Calculated properties

Crystal  Space group  Case  Functional  Remark  Result
Ga vacancy with added H near the interface of amorphous Al₂O₃ on amorphous InGa₃Zn₂O₈  -  a-InGa₃Zn₂O₈ side of interface 1, d = 2.2 Å  DFT-HSE06  one site in one model  net spin moment (charge state 0) 0.00 μB; length of the H atom's shortest bond, to O (charge state 0) 0.982 Å; intrinsic atomic orbital (IAO) charge of the H atom (charge state 0) 0.39 e
O interstitial in amorphous Ga-Zn-O (Ga:Zn = 1:5)  -  at a site where it relaxes in charge state 0 to a peroxide ion, with O–Zn bonds of 2.01, 2.05 and 2.08 Å on one O and 2.00 and 2.14 Å on the other  DFT-HSE06  a learned potential made the glass; not checked against measurements, and a related check on crystals missed; a single hole may be bound too weakly; one site in one model; a lower form of another sort isn't counted  transition level below conduction band (0/-1) 0.48 eV; transition level above valence band (0/-1) 2.09 eV
otherwise H-covered 4H-SiC(000-1) with bilayer steps  -  reaction SiCl3CH3(g) → SiCl2CH3* + Cl* (dissociative adsorption; SiCl2CH3 goes to the C atom and Cl to the Si atom) at an atom of a step's edge and a top atom bonded to it (bare Si and bare C), 2.62 nm² cell  transition-state theory on ωB97M-V//r²SCAN+rVV10  r2SCAN+rVV10 missed its lab check on barriers  log10 of the rate of crossing the barrier in s⁻¹ (from the gas at 1 Torr, per free site, 1100 °C) 2.3; log10 of the rate of crossing the barrier in s⁻¹ (from the gas at 1 Torr, per free site, 1350 °C) 2.1; log10 of the rate of crossing the barrier in s⁻¹ (from the gas at 1 Torr, per free site, 1600 °C) 2.0; log10 of the rate constant of crossing the barrier in s⁻¹ (from the adsorbed state, 1100 °C) 11.1; log10 of the rate constant of crossing the barrier in s⁻¹ (from the adsorbed state, 1350 °C) 11.2; log10 of the rate constant of crossing the barrier in s⁻¹ (from the adsorbed state, 1600 °C) 11.2
OH-terminated amorphous Ta₂O₅ (4.7 OH nm⁻²)  -  H2O adsorbed on a full inhibitor layer of butylphosphonic acid (bound by BuPO3H2 + OH* → PC4H10O3* + H2O; 4.7 per nm²), supercell area of 1.27 nm²  rev-vdW-DF2//r²SCAN+rVV10  r2SCAN+rVV10 missed its lab check on layers' densities and losses; one patch of a glass that a learned potential made; the reference surface relaxed to a lower form; the slab has a lower form  molecular adsorption energy (negative if bound) -0.56 eV
zinc-blende AlAs  F-43m  vacancy of As next to interstitial H, charge -2, Cs symmetry, atom: the defect's H, with 2 Al as neighbours  DFT-r2SCAN  -  bond angle Al-H-Al 179 degrees
Ru (0001), bare  -  reaction Ru(EtCp)2 → C14H17Ru* + H* (by C-H scission; Ru(EtCp)2 = bis(ethylcyclopentadienyl)ruthenium) at a full inhibitor layer of pivalic acid (bound by tBuCOOH → C5H9O2* + ½ H2; 3.8 per nm²), lateral cell area 1.57 nm², under 10 Pa of gas  transition-state theory on optB88-vdW//r²SCAN+rVV10  not checked against measurements; an unconfirmed saddle; assumes that the H is carried off; the inhibitors move aside, over an unknown barrier; with estimated vibrations  log10 of the net rate per site in s⁻¹, ignoring competing reactions (150 °C) -4.6; log10 of the net rate per site in s⁻¹, ignoring competing reactions (250 °C) -4.1; log10 of the net rate per site in s⁻¹, ignoring competing reactions (350 °C) -3.6
a (110) superlattice of rock-salt MgO and BeO  -  2 and 1 cation planes in turn, stress-free, space group P21/m  DD-PBE0 on r²SCAN+rVV10 geometries  not checked against measurements  calculated band gap 7.9 eV
amorphous Si3N4 with 4.3 NH2 and 4.3 NH per nm²  -  etch step (*N)2SiF2 + HCl(g) → (*N)SiClF2 + *NH (HCl breaking the Si-N back bond; once the site has reacted with 1 HF), at the Si that starts bonded to F at 1.59, F at 1.61, N at 1.73 and N at 1.75 Å, whose 1.73 Å bond breaks, 1.16 nm² cell  r²SCAN+rVV10  one patch of a glass that a learned potential made; one site of one small amorphous model; the surface is metastable, as it has a lower form  Si-Cl distance at the transition state (a bond that the reaction forms) 2.38 Å; N-H distance at the transition state (a bond that the reaction forms) 1.04 Å; Cl-H distance at the transition state (a bond that the reaction breaks) 2.03 Å; Si-N distance at the transition state (a bond that the reaction breaks) 2.03 Å
OH-terminated amorphous SiO₂ (4.1 OH nm⁻²)  -  reaction O-H* + Ru(EtCp)2 → O-Ru(EtCp)* + EtCpH (Ru(EtCp)2 = bis(ethylcyclopentadienyl)ruthenium) at a full inhibitor layer of trimethoxy(propyl)silane (bound by Si(nPr)(OMe)3 + H* → SiC5H13O2* + CH4O; 2.8 per nm²), less one molecule per cell,, lateral cell area 1.45 nm², under 10 Pa of gas  transition-state theory on r²SCAN+rVV10  not checked against measurements; one patch of a glass that a learned potential made; the slab has a lower form; with estimated vibrations  Arrhenius activation energy of the reaction from the adsorbed state (250 °C) 2.37 eV; log10 of the prefactor of the reaction from the adsorbed state in s⁻¹ (250 °C) 11.1; log10 of the rate constant of the reaction from the adsorbed state in s⁻¹ (250 °C) -11.8; log10 of the reverse rate constant in s⁻¹ (250 °C) 5.0; Arrhenius activation energy of desorption of the gaseous product (250 °C) 1.30 eV; log10 of the prefactor of desorption of the gaseous product in s⁻¹ (250 °C) 17.7
hydroxylated m-ZrO₂(1̄11) at a bridging OH coverage of 4.5 nm⁻²  -  surface O atom (bonded to 3 Zr, and to Si of the adsorbate; 0.7 Å below the adsorbate-free surface's top heavy atom) beside reacted SiH2I2 (split into SiH2 (on O and Zr), I (on Zr) and I (with no bond to the surface)), adsorption density 0.75 nm⁻²  r²SCAN ΔSCF on r²SCAN+rVV10 geometries  its lab check passed, but had no case like this; other products may be lower  core-level O 1s binding energy (from the vacuum level of the adsorbate-free surface, calibrated to one measured line) 535.76 eV; core-level O 1s binding-energy shift (relative to the substrate's own line) 1.10 eV; initial-state part of the O 1s shift (relative to the substrate's own line) 0.59 eV; final-state (screening) part of the O 1s shift (relative to the substrate's own line) 0.51 eV
CH₃Cl on the Co/Si-terminated (110) surface of CoSi₂  -  -  detailed balance with unit sticking on rev-vdW-DF2  this method missed its lab check on binding energies  log10 of the desorption rate constant in s⁻¹ (200 °C) 10.0; log10 of the desorption rate constant in s⁻¹ (300 °C) 10.8; log10 of the desorption rate constant in s⁻¹ (400 °C) 11.4
F at the coincidence interface of Ir(111) with O-terminated α-quartz SiO2(0001)  -  one solute atom per 0.83 nm², matched at 13:4 surface cells, rotated by 13.9°, SiO2 strained by -0.4% and -0.4%  RPBE  the same calculation in r2SCAN missed its lab check; an idealized interface, with no sites tried inside the SiO2; the partner has distorted; a lower, rearranged form isn't counted; the fracture surfaces are metastable; the bare oxygen-rich face may have a lower form  Rice-Wang change in the work of separation per solute atom (negative if embrittling) (solute on the Ir fracture surface) -0.64 eV
bimolecular gas-phase exchange ScCl₃ + SiH₂I₂ → ScCl₂I + SiH₂ClI  -  -  PBE0-D3(BJ)//ωB97X-D3(BJ)  not checked against measurements  activation enthalpy at 298 K (from separated reactants, singlet path) 2.8 kJ/mol
amorphous Al2O3 with 7.2 OH per nm²  -  reaction [C2H3O2]* + AlMe2(OiPr) → Me* + [C2H3O2]AlMe(OiPr)* (AlMe2(OiPr) = isopropoxodimethylaluminium) at a full inhibitor layer of acetic acid (bound by AcOH + OH* → C2H3O2* + H2O; 5.4 per nm²), 1.11 nm² cell, gas at 10 Pa  transition-state theory on optB88-vdW//r²SCAN+rVV10  not checked against measurements; one patch of a glass that a learned potential made; the reference layer relaxed to a lower form; the slab has a lower form; with estimated vibrations  log10 of the rate constant of the reaction from the adsorbed state in s⁻¹ (250 °C) -10.3
non-crystalline In–Ga–Zn oxide with [In]:[Ga]:[Zn] = 5:1:3  -  O atom (bonded to 3 In and 1 Zn; 2.83 Å from the defect) at interstitial H (charge +1; as a hydroxyl; nearest metals Zn at 2.3 Å, Zn at 2.6 Å, In at 2.6 Å, In at 2.6 Å and Ga at 2.8 Å)  HSE06 on r²SCAN geometries  such values missed their lab check; a learned potential made the glass  quadrupole coupling C_Q of ¹⁷O -1.87 MHz
anatase TiO₂ supercell of 8 formula units with 1 Gd substituting for Ti and 1 F for O  -  most stable arrangement identified, unstressed, Cm (No. 8), ideal anatase frame with a ≤ b, mechanically clamped monodomain at 0 K  DFT (LDA)  the same calculation in r2SCAN+rVV10 missed its lab check; a very soft mode makes the permittivity uncertain along one axis; functionals disagree over twofold along one direction; the cell is polar, so this may be a frozen ferroelectric's response  mean static permittivity 46.9; static permittivity along a 33.7; static permittivity along b 83.4; static permittivity along c 23.4
Au adatom on freestanding h-BN monolayer with a B vacancy, biaxially stretched by 2%  -  -  rev-vdW-DF2 on r²SCAN+rVV10 geometries  not checked against measurements; assumes that the spin changes freely; leaving the opening costs more  barrier to pass through the sheet from where it lands 0.65 eV
gaseous SiF3(hfac)⁻  -  doublet, anion of: trifluoro(hexafluoroacetylacetonato)silane  ωB97X-D3(BJ)  -  Hirshfeld charge on the Si atom 0.54 e; least positive Hirshfeld charge on one lone F on the central Si -0.29 e; most positive Hirshfeld charge on one lone F on the central Si -0.24 e; Hirshfeld charge on the hexafluoroacetylacetonato ligand -0.77 e; Hirshfeld spin population on the Si atom 0.02; Hirshfeld spin population on each lone F on the central Si 0
gas-phase dissociative ionization e⁻ + W(CO)4(CNMe) → W(CO)4 + CNMe⁺ + 2 e⁻  -  CNMe: methyl isocyanide  r²SCAN-D4//ωB97X-D3(BJ)  not checked against measurements  thermochemical threshold energy at 0 K 13.34 eV
Ir/Ir(111), single adatom at a B-type step with alternating Ir and Mn edge atoms  -  -  transition-state theory on RPBE with PBEsol's prefactor  the same calculation in r2SCAN+rVV10 missed its lab check on barriers; the adatom is metastable, as it's lower once it enters or rearranges the surface; the added element's arrangement is assumed  rate per path of descending the step by a hop (25 °C) 0.014 s⁻¹; rate per path of descending the step by a hop (100 °C) 9.7 s⁻¹; rate per path of descending the step by a hop (250 °C) 17000 s⁻¹; rate per path of descending the step by a hop (400 °C) 1.1e+06 s⁻¹
surface reaction CH₃CH₂CH_ads → CH₃CH₂C_ads + H_ads on Al₃Sc(111), Al/Sc termination  -  -  r²SCAN+rVV10//rev-vdW-DF2  the same calculation in rev-vdW-DF2 missed its lab check  activation barrier from the adsorbed reactant 1.43 eV
gas-phase reaction CH3F → CHF + H2  -  -  CCSD(T)//PBE0-D3(BJ)  not checked against measurements  reaction enthalpy at 298 K 380.1 kJ/mol
TiH(NH) on the N/Ti-terminated (100) surface of TiN  -  -  rev-vdW-DF2  -  shortest bond from adsorbate Ti to surface N 1.88 Å; shortest bond from adsorbate Ti to surface Ti 2.82 Å; shortest bond from adsorbate H to surface Ti 1.96 Å; shortest bond from adsorbate N to surface Ti 2.08 Å; Ti-H bond length within the adsorbate 1.93 Å; Ti-N bond length within the adsorbate 1.84 Å
the aqueous cleavage of the In-P bond of In(OH)2(H2O)-PH2 (a cluster model of InP) by acetic acid  -  3 further explicit waters, etchant at 1 mol/L, a path on which the metal first binds the new group  ωB97M-V/C-PCM//B3LYP-D4  this method missed its lab check; the metal has fewer neighbors than in many solids, so may react far more easily than its film; the metal may hold too few waters; ωB97M-V's barriers on metals are below measured ones  Gibbs energy barrier at 25 °C (largest rise from the reactants or any minimum reached first) 109.6 kJ/mol; log10 of the Eyring rate per bond in s⁻¹ (25 °C, 1 mol/L of etchant) -6.4